| Crystal | Symmetry | System | Functional | Result |
|---|---|---|---|---|
| Pt2GeSi2 | P-1 | neutral Si vacancy (5-fold site), 30-atom cell | r2SCAN+D3(BJ) | density of states N(E) averaged over approximately E_F ± 0.4 eV 0.313 states/eV per atom |
| Ni6CuAl5 | Immm | Fe substituting for Ni (next to 6 Al, 2 Cu and 6 Ni), 8.33% Fe | LDA | density of states N(E) averaged over approximately E_F ± 0.4 eV 0.555 states/eV per atom; spin polarization ratio near the Fermi energy -5.72 %; total magnetization of the cell 1.557 μ_B; maximum spin magnetic moment on a single atom 1.266 μ_B |